crystal & system & functional & remark & dopant or impurity segregation energy, bulk Ru substitutional site as zero (negative if trapped) [eV] \\
\hline
Mn solute at the hcp Ru Σ7 (0001) twist grain boundary & substitutional at a Ru site 1.1 Å from the GB plane, one solute per 1.33 nm² & r2SCAN & this method missed its lab check & -0.29 \\